crystal & space group & functional & result \\
\hline
AgCuMg4 & P4/mmm & PBEsol & density of states within about 0.2 eV of the Fermi level 0.279 states/eV per atom; Drude plasma energy (mean over directions) 7.333 eV; Drude plasma energy (in the basal plane) 7.414 eV; Drude plasma energy (along c) 7.168 eV; resistivity times mean free path, ρλ (mean over directions) 11.14 10⁻¹⁶ Ω m²; resistivity times mean free path, ρλ (in the basal plane) 10.72 10⁻¹⁶ Ω m² \\
WNi8 & I4/mmm & MACE-MPA-0 (machine-learned potential) & lowest optical phonon at the zone centre (negative if imaginary) 124.2 cm⁻¹ \\
PtEu4 & P2/m & HSE06 & volume 43 Å³/atom \\
PbHgCu2Te4 & I-42m & rev-vdW-DF2 & volume 31 Å³/atom \\